Calculations on K<sub>3</sub>Ce<sub>3</sub>PaSe<sub>8</sub> (space group R-3m, No. 166) with r²SCAN+rVV10 yield a Pa–Se nearest-neighbor distance of 2.88 Å, a Ce–Se nearest-neighbor distance of 2.98 Å and a K–Se nearest-neighbor distance of 3.32 Å.